First-principles data

Formula	Symmetry	System	Theory	Remark	²⁹Si Fermi contact term [MHz]	b(²⁹Si) (A∥ = a + 2b) [MHz]
diamond cubic Si	Fd-3m	In on Si's site next to Se on Si's site, charge 0, spin 1/2, about C3v symmetry, nucleus: Si with 3 Si at 2.34 Å and 1 Se at 2.48 Å, with the most spin, mean of 3 alike	r2SCAN on HSE06 geometries	probably depends on the cell's size; the isotropic part lacks core polarization	-40.2	-13.3
4H-SiC	-	Cl$_{C}$–B$_{Si}$, 4H polytype, charge -1, spin 1/2, on the hexagonal site of C and the quasi-cubic site of Si, about C1 symmetry, nucleus: Si with 3 C at 1.83 to 1.84 Å and 1 Cl at 2.44 Å, with the most spin	DD-PBE0 on HSE06 geometries	the isotropic part lacks core polarization	-101	-40.1
zircon (ZrSiO$_{4}$)	-	Y$_{Zr}$ defect, charge +1, spin 1, about C1 symmetry, nucleus: Si with 4 O at 1.60 to 1.66 Å, 3.54 Å from the atom with the most spin	PBEsol on HSE06 geometries	the isotropic part lacks core polarization	8.76	-0.35
HfSiO4	I41/amd	Fe on Hf's site, charge 0, spin 3, about C1 symmetry, nucleus: Si with 4 O at 1.59 to 1.67 Å, 3.28 Å from the atom with the most spin	r2SCAN on HSE06 geometries	the ground state is unsure; the isotropic part lacks core polarization	4.40	-0.32
beta-Si3N4	P63/m	Hg on Si's site, charge -3, spin 1/2, about Cs symmetry, nucleus: Si with 4 N at 1.65 to 1.77 Å, 2.9 Å from the atom with the most spin, mean of 2 alike	HSE06	this charge is never the stable one; the isotropic part lacks core polarization	4.67	-0.51
alpha-quartz SiO$_{2}$	P3$_{2}$21, trigonal	Hf$_{Si}$–Al$_{Si}$, charge 0, spin 1/2, about C1 symmetry, nucleus: Si with 4 O at 1.60 to 1.62 Å, 4.75 Å from the atom with the most spin	HSE06	HSE06, which gave the structure, may spread the hole too far; the isotropic part lacks core polarization	0.60	-0.13
monoclinic HfO2	P21/c	S on O's site next to Si on Hf's site, charge +1, spin 1/2, on the O site with 4 Hf at a mean 2.20 Å, about C1 symmetry, nucleus: Si with 4 O at 1.66 to 1.83 Å and 1 S at 2.18 Å, part of the defect, 2.18 Å from the atom with the most spin	HSE06	this charge is never the stable one; the isotropic part lacks core polarization	8.00	0.44
monoclinic ZrO$_{2}$	P2$_{1}$/c, monoclinic	V$_{O}$–Si$_{Zr}$, charge -1, spin 1/2, on the O site with 3 Zr at a mean 2.09 Å, about C1 symmetry, nucleus: Si with 2 O at 1.69 to 1.72 Å and 1 Zr at 2.77 Å, part of the defect and with the most spin	HSE06	the isotropic part lacks core polarization	-699	-60.0
sinoite (Si$_{2}$N$_{2}$O)	-	B$_{Si}$–Al$_{Si}$, charge 0, spin 1, about C1 symmetry, nucleus: Si with 1 O at 1.60 Å and 3 N at 1.70 to 1.81 Å, 4.29 Å from the atom with the most spin	DD-PBE0 on HSE06 geometries	the isotropic part lacks core polarization	14.5	0.24
zinc-blende SiGe	-	V$_{Si}$–Sn$_{Ge}$, an ordered alloy, charge +1, spin 1/2, about Cs symmetry, nucleus: Si with 4 Ge at 2.39 to 2.40 Å, 2.4 Å from the atom with the most spin, mean of 2 alike	PBEsol on HSE06 geometries	sensitive to the k-mesh; the isotropic part lacks core polarization	-7.40	-3.46
wurtzite AlN	P6$_{3}$mc, hexagonal	Si$_{Al}$–Hf$_{Al}$, charge -1, spin 1/2, about Cs symmetry, nucleus: Si with 3 N at 1.85 to 1.87 Å and 1 Hf at 2.58 Å, part of the defect, 2.58 Å from the atom with the most spin	r2SCAN on HSE06 geometries	the isotropic part lacks core polarization	153	-12.1